Simulation summary

r2SCAN+rVV10 gives one O atom on free-standing graphene with a divacancy whose 4 rim atoms each carry one H (at the penetration transition state) a distance to the membrane center plane of 0.92 angstrom, a q_Bader(O) of -1.01 e, a m_O within the PAW augmentation sphere of 0.00 μ_B, a minimum O(guest)–C(sheet) distance of 1.38 angstrom, a maximum atomic displacement in the sheet of 1.13 angstrom and a deformation energy E_def of the sheet of 2.09 eV.
r2SCAN+rVV10 predicts that one Sn atom on free-standing monolayer 1H-WSe2 with two neighbouring empty Se columns (at the transition state for passing through) has an atom-to-midplane distance of the sheet of 1.21 angstrom, a q_Bader(Sn) of 0.04 e, an atomic moment of tin by Hirshfeld analysis of 0.00 μ_B, a total magnetic moment of 0.0 μ_B, a nearest-neighbour Sn–W distance of 2.58 angstrom and a sheet deformation energy of 3.00 eV.
r2SCAN+rVV10 gives Cs adatom on freestanding h-BN monolayer with one missing hexagonal ring (six atoms) (relaxed adsorption geometry) (remark: this method missed its lab check) an atom-to-midplane distance of the sheet of 1.35 angstrom.
r2SCAN+rVV10 gives one Mo atom on free-standing monolayer 1T-PtS2 with two S vacancies, one in each face and as close as they can be (at its deepest site) (remark: at its deepest site the atom has taken the place of one Pt, which it pushed off; a lower state that displaces an atom of the sheet isn't counted) an atom-to-midplane distance of the sheet of 0.33 angstrom and an atomic moment of molybdenum by Hirshfeld analysis of 1.67 μ_B.
r2SCAN+rVV10 gives an isolated In atom on suspended defect-free graphene, strained 2% biaxially in tension (transition state for permeation through the layer) an atom-to-midplane distance of the sheet of 1.36 angstrom, a q_Bader(In) of 1.16 e, an atomic moment of indium by Hirshfeld analysis of 0.28 μ_B, a total magnetic moment of 1 μ_B, a nearest-neighbour In–C distance of 2.13 angstrom and a sheet deformation energy of 13.51 eV.